{"compound": "gas-phase reaction Al(CH3)I2 → AlI + CH3I", "method": "rev-vdW-DF2//PBE0-D3(BJ)", "remark": "not checked against measurements", "reaction enthalpy at 298 K [kJ mol⁻¹]": 234.8}
{"compound": "the gas-phase dissociative ionization e⁻ + AsCl2(SH) → AsCl2⁺ + SH + 2 e⁻", "method": "r2SCAN-D4//ωB97X-D3(BJ)", "remark": "not checked against measurements", "thermodynamic threshold energy at 0 K [eV]": 11.10}
{"compound": "e + ZrCl₄(CO) → CO + ZrCl₄+ + 2e (dissociative ionization, gas phase)", "method": "r2SCAN-D4//ωB97X-D3(BJ)", "remark": "not checked against measurements", "thermodynamic threshold energy at 0 K [eV]": 11.35}
{"compound": "reaction Ir(cod)(Cp)* + O* → Ir(cyclo[CCH2CH2CHCHCH2CH2CH])(Cp)* + OH* on Ir(111)", "system": "cod: 1,5-cyclooctadiene", "method": "rev-vdW-DF2", "remark": "a lower path, on which other bonds change too, may exist", "C-H separation at the saddle point for the dissociating bond [Å]": 1.49, "H-O bond length in the transition state (forming bond) [Å]": 1.38, "absolute value of the transition-state imaginary frequency, frozen slab [cm-1]": 1303, "transition-state net Bader charge of the adsorbate [e]": -0.31, "E_ZPE(TS) − E_ZPE(IS) [eV]": -0.11}
{"compound": "a free-standing (011) film of 8 cation layers cut from polar orthorhombic (Pca21) ZrO2", "system": "polar axis c, with 3 × (O replaced by NH) on each face per 38 Å² cell", "method": "HSE06 on r2SCAN+rVV10 geometries", "remark": "not checked against measurements", "energy of the parent bulk crystal relative to the bulk monoclinic (P21/c) phase [meV per cation]": 62.7}
{"compound": "CuAl2", "space_group": "I4/mcm", "system": "free-standing 1 nm diameter [100] nanowire, 33 atoms per repeat, as Al22Cu11, 300 K, current along the wire", "method": "PBEsol on rescaled r2SCAN geometries", "remark": "not checked against measurements; partly reconstructed from the ideal cut", "ballistic conductance at E − EF = -0.2 eV [G₀]": 5.96, "ballistic conductance at E − EF = -0.1 eV [G₀]": 5.70, "ballistic conductance at E − EF = +0.1 eV [G₀]": 4.25, "ballistic conductance at E − EF = +0.2 eV [G₀]": 3.91}
{"compound": "borophosphosilicate glass with a 3:2:14 molar ratio of boron to phosphorus to silicon (model composition Si₂₈B₆P₄O₇₅)", "system": "reaction Si-O + NH3 → Si-NH2 + H-O of one molecule with one Si-O bond, one 1.66 Å bond chosen for a low-energy saddle point, first coordination shell 4 O around the attacked Si and 1 P + 1 Si around the leaving O, whose bond angle is 123°", "method": "r2SCAN on r2SCAN+rVV10 geometries", "remark": "the same calculation in r2SCAN+rVV10 missed its lab check on reaction energies; the glass is a bond-switching model; other bonds change too; includes a lasting rearrangement of the glass", "ΔEr with respect to the isolated gas molecule and the empty glass host (exothermic if < 0) [eV]": 0.21}
{"compound": "In-Ga-Zn oxide (amorphous, 2:1:1 metal atomic ratio)", "system": "O atom (bonded to 2 In and 1 Ga; 2.72 Å from the defect) at interstitial H (charge -1; as H on metal; nearest metals Ga at 1.6 Å, Zn at 2.4 Å, In at 2.7 Å, In at 3.3 Å and In at 3.3 Å)", "method": "r2SCAN", "remark": "such values missed their lab check; a learned potential made the glass; usually not the lowest form at this charge", "electric quadrupole coupling constant C_Q of the O-17 nucleus [MHz]": 4.78, "electric field gradient asymmetry parameter": 0.49}
{"compound": "BH₂Cl(a) → BH₂(a) + Cl(a) on the Mo(110) facet", "method": "RPBE//rev-vdW-DF2", "remark": "the saddle has no imaginary mode on a rigid slab", "energy barrier for the surface reaction from the adsorbed initial state [eV]": 0.21, "apparent activation barrier, referenced to the gas-phase reactant [eV]": -1.77}
{"compound": "In-Ga-Zn oxide (amorphous, 3:2:1 metal atomic ratio)", "system": "Ga atom (bonded to 4 O at 1.82 to 2.01 Å), quenched, defect-free, sample ID 1", "method": "LAK on r2SCAN geometries", "remark": "such values missed their lab check; a learned potential made the glass; the sign means little, as η is near 1", "⁷¹Ga quadrupolar coupling constant C_Q [MHz]": 23.6}
{"compound": "RuO₂(110), initially unterminated, after 0.9 O/nm² were exchanged for 2 Cl each", "system": "removal of one surface atom as RuCl(g), cell area 1.18 nm²", "method": "r2SCAN+rVV10", "remark": "not checked against measurements; an upper bound; r2SCAN+rVV10's magnetism here may be an artefact", "energy cost of removal at the easiest site found, with any ligands abstracted from the surface [eV]": 7.95}
{"compound": "S-on-Al substitutional defect at a CsCl-type NiAl Σ5 (310)[001] symmetric tilt CSL boundary", "system": "areal solute density 1.29 atoms/nm²", "method": "PBEsol + Landauer transport", "remark": "the same calculation in r2SCAN missed its lab check on pure metals' clean boundaries; may not be converged", "change in specific resistance relative to the clean grain boundary [fΩ m²]": 0.237, "area-specific resistance [fΩ m²]": 0.793, "mean electron reflection probability [%]": 44.4, "G/A (Landauer) [×10¹⁵ S/m²]": 0.5596}
{"compound": "hexagonal LaRh₃Si₂", "space_group": "P6/mmm, No. 191", "system": "relaxed using the r2SCAN functional", "method": "PBEsol", "ρ₀λ product along a (constant mean free path approximation) [×10⁻¹⁶ Ω m²]": 41.0, "(ρ₀λ)_c, constant mean free path [×10⁻¹⁶ Ω m²]": 8.08, "ρλ (constant λ, from direction-averaged σ) [×10⁻¹⁶ Ω m²]": 17.4}
{"compound": "the gas-phase reaction Al(N(CH3)2)2I → Al(N(CH3)2)(CH3N)I + CH3", "method": "ωB97M(2)//PBE0-D3(BJ)", "remark": "not checked against measurements", "reaction enthalpy at 298 K [kJ mol⁻¹]": 370.7}
{"compound": "V_O defect in amorphous Ga-Zn oxide, Ga/Zn = 1/1", "system": "model 3 (162 atoms/cell)", "method": "HSE06", "remark": "a learned potential made the glass; not checked against measurements", "long-range diffusion barrier relative to the most stable site, q = +2 [eV]": 1.62}
{"compound": "AlN(0001) with θ(NH₂) = 0.75 and θ(NH₃) = 0.25 per top-layer Al atom", "system": "reaction N-H* + MoCp2H2 → N-MoH2(C5H5)* + CpH (MoCp2H2 = bis(cyclopentadienyl)dihydridomolybdenum), supercell area of 1.00 nm²", "method": "optB88-vdW//r2SCAN+rVV10", "remark": "r2SCAN+rVV10 missed its lab check on barriers; the polar slab has an unscreened field", "activation barrier relative to the adsorbed state [eV]": 3.07, "ΔETS (vs. separated reactants) [eV]": 2.27}
{"compound": "gas-phase dissociative electron attachment e⁻ + BH2(OEt) → BH(OEt)⁻ + H", "method": "CCSD(T)//ωB97X-D3(BJ)", "remark": "not checked against measurements", "thermodynamic threshold energy at 0 K [eV]": 4.27}
{"compound": "elementary step cyclo[C(CC)CCHCHCHCH]* + O* -> cyclo[C(CC)CCCHCHCH]* + OH* on the Ru(101̄5) surface", "method": "harmonic transition-state theory on rev-vdW-DF2", "remark": "this method missed its lab check on barriers", "log10 of the forward rate constant in s⁻¹ at 200 °C, per site at unit coverages": -4.2, "log10 of the forward rate constant in s⁻¹ at 300 °C, per site at unit coverages": -1.1, "log10 of the forward rate constant in s⁻¹ at 400 °C, per site at unit coverages": 1.0, "log10 of the reverse reaction rate per site in s⁻¹ at unit coverages and 300 °C": 1.8}
{"compound": "cubic yttrium(III) oxide", "system": "migration of the Na interstitial, path: the lowest for long-range travel, charge +1", "method": "PBEsol", "remark": "not checked against measurements", "barrier height for migration [eV]": 1.10}
{"compound": "clean TiN(100)", "system": "C atom (bonded to O and 2 C, and to Ti of the surface) of intact adsorbed acetone, coverage 0.86 × 10¹⁴ cm⁻²", "method": "RPBE ΔSCF on r2SCAN+rVV10 geometries", "remark": "its lab check passed, but had no case like this", "Fermi-referenced C 1s XPS binding energy calibrated to a single measured peak [eV]": 284.70}
{"compound": "a bilayer of WSSe (S-W-Se from the bottom) on MoSSe (Se-Mo-S from the bottom) in AbA CaC stacking", "system": "sites lettered from the bottom, anions in capitals, strained to a common lattice", "method": "rev-vdW-DF2", "remark": "not checked against measurements; sensitive to the choice of valence shells", "relative stacking energy (AbA BcB set to zero) [meV per unit cell]": -1.27, "distance from the top atomic plane of the lower layer to the bottom atomic plane of the upper layer [Å]": 2.989}
{"compound": "vacancy-compensated Sc-doped Pca2₁ HfO₂, Sc on 6.25% of cation sites and vacancies on 1.56% of O sites", "system": "(001) film with εxx = εyy = -3% in the film plane, one quasirandom Hf₃₀Sc₂O₆₃ supercell, monodomain, index 1 for the long axis, index 3 for the polarization direction relative to fluorite", "method": "r2SCAN+rVV10", "remark": "not checked against measurements", "C44 [GPa]": 96, "C55 [GPa]": 107, "C66 [GPa]": 153}
{"compound": "the reaction cyclo[CH(SiCl)CHCHCHCH]* → cyclo[CH(Si)CHCHCHCH]* + Cl* on Si-terminated C49-TiSi2(021) (axes a < c < b)", "method": "harmonic transition-state theory on optB88-vdW//rev-vdW-DF2", "remark": "the same calculation in rev-vdW-DF2 missed its lab check on barriers", "decadic logarithm of the forward rate coefficient in s⁻¹ at 200 °C": 5.5, "decadic logarithm of the forward rate coefficient in s⁻¹ at 300 °C": 6.7, "decadic logarithm of the forward rate coefficient in s⁻¹ at 400 °C": 7.6, "log10 of the reverse reaction rate per site in s⁻¹ at unit coverages and 300 °C": 2.5}
{"compound": "gas-phase DI channel e⁻ + GaOBr → 2e⁻ + GaBr⁺ + O", "method": "ωB97M-V//ωB97X-D3(BJ)", "remark": "not checked against measurements", "thermodynamic threshold energy at 0 K [eV]": 12.54}
{"compound": "reaction Ir(CH3NC(CH2)NCH3)(CO)2* → Ir(CO)2* + CH3NC(CH2)NCH3* on Si-terminated IrSi(011) (axes b < a < c)", "method": "rev-vdW-DF2", "remark": "this method missed its lab check", "energy barrier for the surface reaction from the adsorbed initial state [eV]": 0.56}
{"compound": "gas-phase reaction GeMe3(NiPr2) → GeMe3 + NiPr2", "method": "a collision-limit estimate on r2SCAN-D4//PBE0-D3(BJ)", "remark": "not checked against measurements", "log₁₀ of the upper-bound high-pressure-limit rate coefficient in s⁻¹ at 200 °C": -9.6, "log₁₀ of the upper-bound high-pressure-limit rate coefficient in s⁻¹ at 300 °C": -4.5, "log₁₀ of the upper-bound high-pressure-limit rate coefficient in s⁻¹ at 400 °C": -0.9}
{"compound": "amorphous Ga2O3", "system": "Ga atom (bonded to 4 O; 3.74 Å from the defect) at an O vacancy (charge 0; the missing O was bonded to 3 Ga; nearest metals Ga at 1.3 Å, Ga at 1.7 Å, Ga at 2.4 Å, Ga at 3.3 Å and Ga at 3.7 Å)", "method": "r2SCAN", "remark": "not checked against measurements; a learned potential made the glass; with the core hole its sign may differ", "initial-state gallium 1s core-electron binding energy minus its mean value in the film without defects [eV]": -0.42, "change in the atom's initial-state Ga 1s binding energy on introducing the defect [eV]": 0.26}
{"compound": "Rh(111) under a methylated silica monolayer that faces it with 4 hydroxyl groups per Si8O12 cell", "system": "a stand-in for low-k material", "method": "rev-vdW-DF2", "remark": "not checked against measurements; an idealized interface", "thermodynamic work of adhesion [J/m2]": 0.253}
{"compound": "the gas-phase dissociative electron attachment e⁻ + ZnEt2(thf) → ZnEt(thf) + C2H5⁻", "system": "thf: tetrahydrofuran", "method": "r2SCAN-D4//ωB97X-D3(BJ)", "remark": "not checked against measurements", "thermodynamic threshold energy at 0 K [eV]": 3.09}
{"compound": "the gas-phase ligand exchange Ru(C2H5)Cp(CO)2 + Al(CH3)3 → Ru(CH3)Cp(CO)2 + Al(C2H5)(CH3)2", "method": "PBE0-D3(BJ)//ωB97X-D3(BJ)", "remark": "not checked against measurements", "enthalpy of reaction at 298 K [kJ mol⁻¹]": 12.8}
{"compound": "pair of neutral Be and Ba atoms in vacuum", "system": "lowest-energy state found, with respect to the isolated atoms", "method": "scalar-relativistic LDA", "remark": "not checked against measurements", "interatomic potential at 1.5 Å [eV]": 8.926, "interatomic potential at 1.6 Å [eV]": 6.366, "interatomic potential at 1.8 Å [eV]": 3.342, "interatomic potential at 2 Å [eV]": 1.643, "interatomic potential at 2.2 Å [eV]": 0.675, "interatomic potential at 2.4 Å [eV]": 0.199}
{"compound": "EtOH adsorbed on bare α-MoO3(010)", "system": "undissociated, 0.77 molecules/nm²", "method": "r2SCAN+rVV10", "net Bader charge of the adsorbate [e]": 0.03, "shift in the local vacuum level above the surface upon adsorption [eV]": -0.45}